Si(111), with one H on each top Si atom, etch step (*Si)Ge(OH)3 + H2O(g) → *SiH + Ge(OH)4(g) (H2O breaking the last Ge-Si back bond), 1.15 nm² cell; transition-state theory on ωB97M-V//r²SCAN+rVV10 (remark: r2SCAN+rVV10 missed its lab check on barriers); log10 of the rate of crossing the barrier in s⁻¹ (from the gas at 1 Torr, per free site, 25 °C) -26.6; log10 of the rate of crossing the barrier in s⁻¹ (from the gas at 1 Torr, per free site, 250 °C) -14.5; log10 of the rate of crossing the barrier in s⁻¹ (from the gas at 1 Torr, per free site, 600 °C) -8.0; log10 of the rate constant of crossing the barrier in s⁻¹ (from the adsorbed state, 25 °C) -23.0; log10 of the rate constant of crossing the barrier in s⁻¹ (from the adsorbed state, 250 °C) -8.1; log10 of the rate constant of crossing the barrier in s⁻¹ (from the adsorbed state, 600 °C) -0.2
α-cristobalite SiO2(101) with 4.9 single Si-OH groups per nm², reaction O-MoOCl3* + H2O → O-MoCl3(OH)2* (addition across a double bond; following O-H* + MoOCl4 → O-MoOCl3* + HCl; the grafted Mo is bonded to one O of the surface), cell cross-section 1.63 nm² parallel to the surface; transition-state theory on rev-vdW-DF2//r²SCAN+rVV10 (remark: not checked against measurements; a higher saddle may lie on the way); log10 of the rate of crossing the barrier in s⁻¹ (from the gas at 1 Torr, per free site, 100 °C) -7.3; log10 of the rate of crossing the barrier in s⁻¹ (from the gas at 1 Torr, per free site, 200 °C) -5.4; log10 of the rate of crossing the barrier in s⁻¹ (from the gas at 1 Torr, per free site, 300 °C) -4.2; log10 of the rate of crossing the barrier in s⁻¹ (from the gas at 1 Torr, per free site, 400 °C) -3.3; log10 of the rate constant of crossing the barrier in s⁻¹ (from the adsorbed state, 100 °C) -6.5; log10 of the rate constant of crossing the barrier in s⁻¹ (from the adsorbed state, 200 °C) -2.5